Simulation summary

Q: What does BEEF-vdW on rev-vdW-DF2 geometries give for an ordered monolayer of the thiol C6H5F9S (R-SH → RS* + ½ H2, R = 1H,1H,2H,2H-perfluorohexyl) on clean Cu(111) (areal density 2.6 nm⁻², 1-molecule supercell) (remark: not checked against measurements; without the metal adatoms that real thiolates bind)?
A: The energy of reaction per attached molecule starting from the unfunctionalised substrate and the gas (negative if downhill) is -1.15 eV.